r2SCAN+rVV10 run on aminated monoclinic HfO2(001) (bridging NH2: 3.8 nm⁻², bridging OH: 3.8 nm⁻²), surface O atom (bonded to 2 Hf, and to C of the adsorbate; accepting an H bond from O; 0.3 Å below the adsorbate-free surface's top heavy atom) beside intact adsorbed CO2, 0.95 nm⁻² coverage (remark: the surface is metastable, as it has a lower form; at best metastable, as a reacted form is lower) finished: distance from O to its nearest bonded Hf neighbour = 2.16 Å, length of the longest oxygen–hafnium bond = 2.18 Å, surface–adsorbate O–C bond length = 1.44 Å, hydrogen-bond distance to the H of the donor O–H group = 1.71 Å